{"formula": "a single W adatom on W(110) with Mo in a quarter of its top layer", "xc": "r2SCAN+rVV10", "remark": "the added element's arrangement is assumed", "shortest distance to an W atom at the most stable adsorption site [Å]": 2.45, "elevation above the unadsorbed surface's outermost atom at the energetically lowest site [Å]": 1.81, "Bader charge at the preferred adsorption site [e]": -0.22, "adatom spin moment magnitude (Hirshfeld) at the preferred adsorption site [μB]": 0.00}